{"compound": "α-Al2O3(0001) slab with a fluorinated surface holding 10.2 F per nm²", "system": "ligand transfer F* + SiCl2(CH3)2 → Cl* + SiFCl(CH3)2, which hands Cl to a top Al atom (originally bonded to 2 O and 2 F), 1.37 nm² surface cell", "method": "r2SCAN+rVV10", "remark": "the starting site has a lower form", "transition-state Bader charge of the reacting Al atom [e]": 2.58, "transition-state Bader charge of the reacting F atom [e]": -0.91, "transition-state Bader charge of the reacting Si atom [e]": 2.91, "transition-state Bader charge of the reacting Cl atom [e]": -0.76}